DFT results

## p(2×2)-reconstructed clean Si(100) with buckled dimers, one impact of a neutral 25 eV Ar atom, incident along the normal, aimed at a point 0.1 Å from the middle of the widest gap between the top atoms, on a line that passes 2.00 Å from Si 1.4 Å below the top and 0.10 Å from Si 2.7 Å below the top, slab at 0 K, depths below the host's highest atom, negative above it
r2SCAN molecular dynamics results
remark: one trajectory, not a mean
potential energy change at 1.2 fs: -0.02 eV
potential energy change at 7.1 fs: 0.05 eV
potential energy change at 13 fs: 0.38 eV
potential energy change at 19 fs: 1.55 eV
potential energy change at 25.3 fs: 5.00 eV
potential energy change at 32.4 fs: 10.97 eV